FeMnSi₂ (P2₁) was studied in vdW-DF2, where its net spin moment equals 0.23 μB per atom.